TaNbP2 (P-6m2), +2.25% biaxial strain in the (0001) plane, other dimensions held by PET-OMat-S (machine-learned potential) -> energy relative to the unstrained cell 20.12 meV/atom, mean in-plane stress, positive in tension 8.543 GPa
monoclinic barium bismuth oxide (#12), -0.5% uniaxial deformation along [010] by BLYP (remark: doubtful: the gap is so narrow that the bands may be crossed or inverted) -> calculated band gap 0.11 eV
TiZrGe2 (Cmmm), at 5 GPa by DFT (PBE) -> volume 17.0 Å³/atom
GaHgO6Sn2 (#146), (0001) biaxial strain, ε_∥ = +3%, ε_⊥ = 0 by CHGNet 0.3.0 (machine-learned potential) -> energy relative to the unstrained cell 17.13 meV/atom, mean in-plane stress, positive in tension 5.931 GPa
Li2La2Ti3O10 (I4/mmm), +1.5% biaxial strain in the (110) plane, other dimensions held by PET-OMat-S+D3(BJ) (machine-learned potential) -> energy relative to the unstrained cell 4.327 meV/atom, mean in-plane stress, positive in tension 3.929 GPa
MoSe4Sn (#187), (0001) biaxial strain, ε_∥ = -3%, ε_⊥ = 0 by DFT-LDA -> density of states within about 0.2 eV of the Fermi level 0.403 states/eV per atom
As3B5GaP3 (#156), +1% uniaxial deformation along [0001] by DFT (PBEsol) -> density of states within about 0.4 eV of the Fermi level 0.180 states/eV per atom
AlO3V (#148) by PBE+U -> net moment 0.40 μB/atom
Fe3Pt3ScTa (#115) by DFT-LDA -> net moment 0.71 μB/atom
ordered In0.5Ga0.5Se (#123) by r2SCAN+D3(BJ) -> volume 22.6 Å³/atom
ordered Mg0.125Zn0.875O (#8), +3% uniaxial deformation along [100] by PET-OMat-S+D3(BJ) (machine-learned potential) -> energy relative to the unstrained cell 4.526 meV/atom, uniaxial stress, positive in tension 4.000 GPa
HfIrO8Ru2 (#12) by DFT-LDA -> density of states within about 0.4 eV of the Fermi level 0.652 states/eV per atom
SnGeSSe3, sheet by DFT (r2SCAN) -> calculated band gap 0.54 eV
BaO6Pb2Sr (#123) by DFT (PBEsol) -> volume 15.4 Å³/atom
Ga6P5As (P3m1) by GFN1-xTB (tight binding) -> volume 22.7 Å³/atom
GePb3SSe2Te, atomically thin sheet, uniaxial Δa/a_0 = +1.5%, with a the shortest lattice vector by LDA (VWN) -> hole mass (harmonic mean over directions) 0.262 m_e
Cd2O4SnZn (#25), -1.5% uniaxial deformation along [001] by HSE06@PBE -> calculated smallest direct gap 2.364 eV
half-Heusler FeSbTa, under biaxial strain of -0.5% in the (001) plane by WC -> volume 17.0 Å³/atom
Mg2ZrTiO6 (P4/mmm), at 5 GPa, started as Cmmm by DFT (PBE) -> lattice constant a 5.545 Å, lattice constant c 3.961 Å, density 3.868 g/cm³, mean distance to the nearest neighbour 2.097 Å, shortest distance from Ti to another atom 1.897 Å
Sr2HfSnO6 (I4/m) by DFT (r2SCAN) -> energy of formation -3.14 eV/atom
HfO4Sn (#65), -1.5% uniaxial deformation along [010], cell otherwise fixed by DFT (PBE) -> energy relative to the unstrained cell 4.058 meV/atom, uniaxial stress, positive in tension -6.563 GPa
tetragonal platinum monosulfide, [110], [001] shear strain component = +5.4% by DFT (r2SCAN) (remark: without LO-TO splitting) -> top optical phonon 470 cm-1
WMoO6 (P4/n) by DFT (PBE) -> volume 14.3 Å³/atom
BeZnO2 (P3m1), -1.5% uniaxial strain along [1-100] by GW (G0W0 from PBE) -> calculated band gap 3.99 eV
Ge8Mo2NbW (#47) by DFT (PBE) -> density of states within about 0.4 eV of the Fermi level 0.313 states/eV per atom
C2SiTa (#186) by DFT (PBE) -> lattice constant a 3.211 Å, lattice constant c 11.13 Å, density 7.790 g/cm³, mean distance to the nearest neighbour 1.968 Å, shortest distance from C to its first shell of neighbours 1.937 Å, longest distance from C to its first shell of neighbours 2.173 Å
Au3IKN (#156) by PET-OMAD-S (machine-learned potential) -> energy of formation 0.14 eV/atom
perovskite lutetium chromite by SevenNet-l3i5 (machine-learned potential) (remark: not the ground state) -> lowest optical phonon at the zone centre (negative if imaginary) 66.85 cm⁻¹
N3Sc2Y (#164), +2% uniaxial deformation along [0001], cell otherwise fixed by DFT (PBE) -> lowest optical phonon at the zone centre (negative if imaginary) 134.0 cm⁻¹
CaCo2O4Sr (#139) by DFT (r2SCAN) -> net moment 0.57 μB/atom
Co2IrRh (#166) by RPBE (remark: doubtful: it includes the strain energy of another functional's geometry) -> energy of formation 0.10 eV/atom
HfSeTe (P-6m2), -1% biaxial strain in the (0001) plane by rev-vdW-DF2 -> calculated band gap 0.00 eV